[HSE06 + spin-orbit coupling] SrPdPt2O6 in Cmmm: intrinsic Seebeck coefficient at 900 K = -68 μV K⁻¹
[HSE06 + spin-orbit coupling] tetragonal ZnAl2GeN4 in I-42m, electrons as charge carriers: 300 K Seebeck coefficient when doped to 1e+18 carriers per cubic centimeter = -335 μV K⁻¹, 300 K Seebeck coefficient when doped to 1e+19 carriers per cubic centimeter = -153 μV K⁻¹, 300 K Seebeck coefficient when doped to 1e+20 carriers per cubic centimeter = -42 μV K⁻¹